DFT results

## [Hg(C2H8N2)(H2O)3]2+ in water, distorted square pyramidal, singlet, ligand bound by 2 amine N; ligand, in any protonation state: ethylenediamine
B3LYP-D4/C-PCM with no outer waters results
maximum harmonic vibrational wavenumber: 3832 1/cm

## adsorbate-free Rh(111), N atom (in C8H24N4Ta; bonded to 2 C and Ta; N-C 1.44 to 1.46 Å, N-Ta 2.04 Å) of reacted Ta(NMe2)5 (split into C8H24N4Ta (on Rh) and C2H6N (on Rh)), 1.01 nm⁻² coverage
RPBE ΔSCF on r²SCAN+rVV10 geometries results
remark: its lab check passed, but had no case like this; other products may be lower
N 1s core-electron binding energy (CEBE) from EF on a scale anchored to one measured line: 397.93 eV